According to rev-vdW-DF2, atomic P on the Pt(111) surface (2.1 P atoms/nm², most stable site) has a lowest of the three vibrational frequencies of P (host atoms fixed) of 256 cm-1, a P local vibrational mode (LVM) frequency, middle of three, host frozen of 260 cm-1 and a highest of the three vibrational frequencies of P (host atoms fixed) of 370 cm-1.